According to rev-vdW-DF2, the loss of one H atom from adsorbed CH$_{2}$OH to the Pt(111) surface, leaving CHOH* and H* (remark: this method missed its lab check) has an activation energy (E$_{a}$) relative to the adsorbed reactant state of 0.54 eV.